Simulation summary

When K2PbSnBi2 [P3m1, #156] is calculated with LDA, the bulk elastic modulus is 23 GPa. We ran PBEsol on Cu10AgAu [C2/m] and found that its bulk elastic modulus is 164 GPa. When Sr6Ir3Zn2Cd [Cm, #8] is calculated with MACE-MPA-0 (machine-learned potential), the bulk elastic modulus is 23 GPa. We ran SevenNet-l3i5 (machine-learned potential) on IrRhZnAl [F-43m, #216] and found that its bulk elastic modulus is 200 GPa. When In4AlP3Sb2 [Imm2, #44] is calculated with PBEsol, the bulk elastic modulus is 58 GPa. We ran PET-OMat-S (machine-learned potential) on WMoIrPt [Pmmm, #47] and found that its bulk elastic modulus is 288 GPa. We ran Stillinger-Weber (force field) on CdZn4Se4Te [R3m, #160] and found that its bulk elastic modulus is 68 GPa. When ZrPtGe [P6_3mc, #186] is calculated with PBEsol, the bulk elastic modulus is 157 GPa. We ran PET-OMAD-S (machine-learned potential) on Hf3SnS8 [P2, #3] and found that its bulk elastic modulus is 79 GPa. When LaMnGa [P4/nmm, #129] is calculated with r2SCAN (remark: not the ground state; doubtful), the bulk elastic modulus is 53 GPa. We ran PBEsol on Al2SSe2 [Imm2] and found that its bulk elastic modulus is 31 GPa. When Nb10FeCo [I4/mmm] is calculated with PBEsol, the bulk elastic modulus is 190 GPa.